Calculated properties

Compound	Space group	Method	Remark	ΔE_mix vs. Cm Sn3Ge3Si4 and Cm Pb3Ge3Si4 [meV/atom]
Sn3Pb3Ge6Si8	Pm	PBE	-	2.422
SnPb5Ge6Si8	Pm	TPSS	doubtful: it includes the strain energy of another functional's geometry	-0.406